DFT results

| Compound | Symmetry | Method | Result |
|---|---|---|---|
| Zn7PtCa2 | P-4m2 | DFT-r2SCAN | ħω_p 5.72 eV; √⟨v_F²⟩ 7.42 ×10⁵ m/s; ρ·λ 12.0 ×10⁻¹⁶ Ω m²; minimum plasma energy ħω_p 3.64 eV; largest principal value of ωp 6.52 eV; ρ × λ (best axis) 9.40 ×10⁻¹⁶ Ω m² |
| Sn4Pd3NiLa2 | P-4m2 | DFT-r2SCAN | calculated energy gap including spin-orbit interaction 0.00 eV |
| Ga2AuMg2 | C2/m | DFT-r2SCAN | density of states at the Fermi level with spin-orbit coupling 0.29 per eV per atom |
| Pt4GaAl3 | R3 | DFT-r2SCAN | elastic modulus c15 0.3 GPa |
| Cs3AlP2 | P21/c | DFT-HSE06 | calculated band-gap energy 1.81 eV |
| Cu2SrCs2I6 | C2/m | r²SCAN+rVV10 | formation energy per atom -1.20 eV atom⁻¹ |
| InCo4Ti3 | P4/mmm | DFT-r2SCAN | absolute value of the nuclear quadrupole coupling constant of indium 23.0 MHz; highest In NQR frequency 3.83 MHz |
| ZrFe2Ba3O8 | P-3m1 | r²SCAN+U | elastic modulus c11 167 GPa; elastic modulus c12 62.9 GPa; elastic modulus c13 56.1 GPa; elastic modulus c33 225 GPa; elastic modulus c44 35.0 GPa; elastic modulus c14 -3.7 GPa |